Computed values

a-ZnO-In2O3-SiO2 (19.8 mol% In2O3 and 18 mol% SiO2, balance ZnO) was studied in r²SCAN+rVV10 (remark: a learned potential made the glass), where its mass per unit volume equals 5.572 g/cm³, its Young's modulus (Y) equals 94.124 GPa, its average cation coordination number equals 4.665, its avg. bond length equals 2.012 Å and its ΔEf equals -1.903 eV per atom.